{"compound": "Cs2TeCl4Br2", "space_group": "I4/mmm", "method": "DFT-PBEsol", "elastic modulus C13 [GPa]": 7.86, "elastic modulus C33 [GPa]": 16.44, "elastic modulus C44 [GPa]": 7.27, "νH": 0.262, "isotropic aggregate VP [km/s]": 2.221, "S-wave velocity of the polycrystalline material [km/s]": 1.261}